CoRh2GeO6 in R3
functional: r2SCAN+U
mean electron mass: 1.60 m_e

Li₂CaMgCl₆ in R3, #146
functional: r2SCAN meta-GGA
mean electron mass: 1.50 m_e